Calculated properties

Crystal & System & Functional & Remark & Result \\
\hline
amorphous phase of In-Ga-Zn-O with 1:4:1 cation stoichiometry & O atom (bonded to 1 In and 2 Ga; 3.18 Å from the defect) at an O vacancy (charge 0; the missing O was bonded to 2 Ga and 1 Zn; nearest metals Zn at 1.3 Å, Ga at 1.5 Å, Ga at 2.9 Å, Ga at 3.2 Å and Ga at 3.3 Å) & LAK on r2SCAN geometries & such values missed their lab check; a learned potential made the glass & quadrupole coupling C_Q of ¹⁷O 4.62 MHz \\
amorphous In-Zn oxide (In:Zn = 1:3) & O atom (bonded to 2 In and 2 Zn; 2.92 Å from the defect) at an O vacancy with one H 3.2 Å away (charge -1; as H on metal; the missing O was bonded to 4 Zn; the metals nearest to the vacant site are Zn at 1.5 Å, Zn at 1.6 Å, Zn at 2.0 Å, Zn at 2.7 Å and Zn at 3.2 Å) & LAK on r2SCAN geometries & such values missed their lab check; a learned potential made the glass; it may ionize in a larger cell; metals trap two of the electrons, and in HSE06 such forms are almost never as stable as charge +1 & quadrupole coupling C_Q of ¹⁷O 2.90 MHz \\
amorphous Ga-Zn oxide (Ga:Zn = 5:1) & O atom (bonded to 4 Ga; to 3 Ga without the defect; 3.62 Å from the defect) at an O vacancy with two H 2.7 and 4.2 Å away (charge +2; as one H on metal and a hydroxyl; the missing O was bonded to 3 Ga; the metals nearest to the vacant site are Ga at 2.0 Å, Ga at 2.1 Å, Ga at 2.4 Å, Ga at 2.8 Å and Ga at 3.4 Å) & HSE06 on r2SCAN geometries & such values missed their lab check; a learned potential made the glass & quadrupole coupling C_Q of ¹⁷O 2.39 MHz \\
amorphous In-Ga oxide (In:Ga = 1:2) & O atom (bonded to 1 In and 2 Ga; 2.41 Å from the defect) at an O vacancy with two H 3.5 and 4.1 Å away (charge 0; as two H on metals; the missing O was bonded to 1 In and 2 Ga; the metals nearest to the vacant site are Ga at 2.0 Å, In at 2.0 Å, Ga at 2.3 Å, In at 3.0 Å and In at 3.5 Å) & HSE06 on r2SCAN geometries & such values missed their lab check; a learned potential made the glass & quadrupole coupling C_Q of ¹⁷O 6.36 MHz \\
amorphous GaZnO_x (Ga/Zn = 2/1) & O atom (bonded to 1 Ga and 2 Zn at 1.79 to 2.00 Å), defect-free, quenched sample 3 & LAK on r2SCAN geometries & such values missed their lab check; a learned potential made the glass; the sign means little, as η is near 1 & quadrupole coupling C_Q of ¹⁷O -4.24 MHz \\
amorphous In-Ga-Zn oxide (In:Ga:Zn = 3:2:1) & O atom (bonded to 2 In and 1 Ga; 3.22 Å from the defect) at an O vacancy (charge 0; the missing O was bonded to 3 In; nearest metals In at 1.9 Å, In at 1.9 Å, In at 2.5 Å, In at 3.0 Å and Ga at 3.4 Å) & HSE06 on r2SCAN geometries & such values missed their lab check; a learned potential made the glass & quadrupole coupling C_Q of ¹⁷O -4.40 MHz \\
amorphous GaZnO_x (Ga/Zn = 1/1) & O atom (bonded to 2 Ga and 2 Zn; to 2 Ga and 1 Zn without the defect; 3.81 Å from the defect) at an O vacancy (charge +2; the missing O was bonded to 1 Ga and 3 Zn; nearest metals Ga at 2.2 Å, Zn at 2.7 Å, Zn at 2.8 Å, Zn at 2.8 Å and Zn at 3.1 Å) & LAK on r2SCAN geometries & such values missed their lab check; a learned potential made the glass; includes a lasting rearrangement of the glass; the sign means little, as η is near 1 & quadrupole coupling C_Q of ¹⁷O 4.84 MHz \\
amorphous phase of In-Ga-Zn-O with 4:1:1 cation stoichiometry & O atom (bonded to 2 In, 1 Ga and 1 Zn; 3.40 Å from the defect) at an O vacancy holding one H (charge +1; as H on metal; the missing O was bonded to 2 In, 1 Ga and 1 Zn; nearest metals Ga at 1.6 Å, Zn at 2.1 Å, In at 2.4 Å, In at 2.5 Å and Ga at 3.2 Å) & r2SCAN & such values missed their lab check; a learned potential made the glass & quadrupole coupling C_Q of ¹⁷O 1.54 MHz; field-gradient asymmetry η 0.28 \\